First-principles data

Calculations on a 2D sheet of Mo1 Te2 (-0.8% biaxial strain in its plane) with WC yield a work function of 4.52 eV.

With LDA, we obtain for Co3 Cu2 Ru1 [Pmmm, no. 47] a density of states within about 0.2 eV of the Fermi level of 1.146 states/eV per atom, a spin polarisation near the Fermi level of -42.02 % and a largest spin moment on one atom of 1.579 μB.

With PBE, we obtain for Ce2Cl3Br3 [Pm] a shortest distance from Cl to its first shell of neighbours of 2.893 Å and a longest distance from Cl to its first shell of neighbours of 3.617 Å.

With rev-vdW-DF2, we obtain for Br2 Cl2 Ga1 In1 [C2/m, no. 12] (+2% biaxial strain in the (100) plane) an energy relative to the unstrained cell of 2.969 meV/atom and a mean in-plane stress, positive in tension of 0.953 GPa.

Calculations on As3 B1 Ga3 Sb1 [Cm, no. 8] with PBE+D3(BJ) yield a volume of 21.9 Å³ per atom.

With LDA, we obtain for Ga5 In1 P6 [Cm, no. 8] an electron effective mass of 0.12 electron masses.

Calculations on Hf1 Se4 Zr1 [P-4m2, no. 115] with HSE06@PBE (remark: doubtful: the step to a band edge, which was taken from another method's bands, may not hold here) yield a calculated smallest direct gap of 1.183 eV.

With PBE, we obtain for CsCl-type IrGa [Pm-3m, no. 221] (on the lattice of IrAl) (remark: without LO-TO splitting) a highest zone-center phonon of 188 cm⁻¹.